{"formula": "rhombohedral Na3MoO3F3", "sg": "R3", "case": "-3% equibiaxial strain in (0001)", "xc": "r2SCAN0", "calculated bandgap energy [eV]": 6.65}
{"formula": "PtPbAsO6", "sg": "P312", "xc": "DFT-PBEsol", "mean atomic volume [Å3/atom]": 12.7}